DFT results

Q: What does GGA-PBE give for the H–Si–Si(O)–H dimer with sulfur inserted into the dimer bond?
A: The destabilisation due to strain and steric congestion is 0.97 eV per dimer.

Task: estimate the GGA-PBE result for Cl–Si–O–Si–H dimers at −1% strain.
Answer: destabilisation due to strain and steric congestion 0.18 eV per dimer and E_ion 5.33 eV

Task: estimate the GGA-PBE result for the NC–Si–Si–F dimer with S inserted into the dimer bond (−0.5% applied strain).
Answer: destabilisation due to strain and steric congestion 0.75 eV per dimer

Task: estimate the GGA-PBE result for the H3CO–Si–Si–SH dimer with one O atom inserted into the dimer bond.
Answer: destabilisation due to strain and steric congestion 0.09 eV per dimer

Task: estimate the GGA-PBE result for the H2N–Si(O)–Si(NH)–OH dimer (ε = +0.5%).
Answer: destabilisation due to strain and steric congestion 1.81 eV per dimer and E_ion 4.04 eV

Q: What does GGA-PBE give for F–Si–O–Si(O)–NH2 dimers at −1% strain?
A: The destabilisation due to strain and steric congestion is 0.39 eV per dimer and the E_ion is 4.79 eV.

Q: What does GGA-PBE give for a surface with HO–Si(NH)–O–Si–OCH3 dimers under +1.5% strain?
A: The destabilisation due to strain and steric congestion is 0.36 eV per dimer and the E_ion is 4.53 eV.

Q: What does GGA-PBE give for a surface of H3CO–Si–NH–Si–F dimers at an applied strain of +1.5%?
A: The destabilisation due to strain and steric congestion is -0.04 eV per dimer.

Task: estimate the GGA-PBE result for the S-bridged dimer H2N–Si–S–Si(O)–OCH3 (strain ε = −1%).
Answer: destabilisation due to strain and steric congestion 1.07 eV per dimer and E_ion 3.88 eV

Task: estimate the GGA-PBE result for a surface made up of H3CO–Si–Si(NH)–H dimers.
Answer: destabilisation due to strain and steric congestion 1.29 eV per dimer

Task: estimate the GGA-PBE result for the F–Si–Si–H surface dimer under +0.5% strain.
Answer: destabilisation due to strain and steric congestion 0.13 eV per dimer and E_ion 5.48 eV

Task: estimate the GGA-PBE result for the H3CO–Si(NH)–O–Si–CH3 surface dimer.
Answer: destabilisation due to strain and steric congestion 0.90 eV per dimer and E_ion 3.66 eV

Q: What does GGA-PBE give for the H3C–Si–Si–H dimer with O inserted into the dimer bond (+1.5% applied strain)?
A: The destabilisation due to strain and steric congestion is 0.17 eV per dimer.

Q: What does GGA-PBE give for the Br–Si–CH2–Si–CH3 surface dimer under +1.5% strain?
A: The destabilisation due to strain and steric congestion is 1.09 eV per dimer and the E_ion is 4.72 eV.

Q: What does GGA-PBE give for a surface with HS–Si(O)–O–Si–NH2 dimers under +0.5% strain?
A: The destabilisation due to strain and steric congestion is 0.50 eV per dimer and the E_ion is 4.60 eV.

Task: estimate the GGA-PBE result for the NC-Si(NH)-NH-Si-Br dimer structure (ε = +1%).
Answer: destabilisation due to strain and steric congestion 1.15 eV per dimer and E_ion 6.30 eV